Simulation summary

## HfO2 (space group Pca21), Si on Hf's site next to Y on Hf's site, in its lowest form at each charge
HSE06 results
remark: not checked against measurements
change in formation energy at a hydrostatic volume change of -1.5% (charge -1, Fermi level at the valence band top): 185 meV
change in formation energy at a hydrostatic volume change of +1.5% (charge -1, Fermi level at the valence band top): -195 meV
change in formation energy at -2% biaxial strain in the (001) plane (charge -1, Fermi level at the valence band top): 294 meV
change in formation energy at +2% biaxial strain in the (001) plane (charge -1, Fermi level at the valence band top): -560 meV
change in formation energy at -1% strain under uniaxial stress along [100] (charge -1, Fermi level at the valence band top): 69 meV
change in formation energy at +1% strain under uniaxial stress along [100] (charge -1, Fermi level at the valence band top): -103 meV

## monoclinic gallium oxide, Zn on the Ga site paired with N on the O site, minimum-energy configuration at every charge state
HSE06 results
remark: the pair may not be bound; not checked against measurements
change in formation energy at a hydrostatic volume change of -1.5% (charge -2, Fermi level at the valence band top): 155 meV
change in formation energy at a hydrostatic volume change of +1.5% (charge -2, Fermi level at the valence band top): -156 meV
change in formation energy at -2% biaxial strain in the (001) plane (charge -2, Fermi level at the valence band top): 320 meV
change in formation energy at +2% biaxial strain in the (001) plane (charge -2, Fermi level at the valence band top): -534 meV
change in formation energy at -1% strain under uniaxial stress along [100] (charge -2, Fermi level at the valence band top): 46 meV
change in formation energy at +1% strain under uniaxial stress along [100] (charge -2, Fermi level at the valence band top): -51 meV